Computed values

1. WCo2Al (P4/mmm): HSE theoretical E_g 0.00 eV
2. MgPt2Zn2Ga2 (R-3m), (11-20) facet, thickness t = 8.6 Å: r²SCAN theoretical E_g 0.00 eV
3. Mo, thin film exposing the (001) face, approx. thickness 8 Å, Fe instead of the outermost Mo: HSE theoretical E_g 0.00 eV
4. CsCa2O6I (R3): HSE theoretical E_g 4.27 eV